First-principles data

Crystal & System & Functional & Remark & Conduction band minimum below the vacuum level [eV] \\
\hline
GST124 & two-dimensional crystal & PW91 & doubtful & 4.23 \\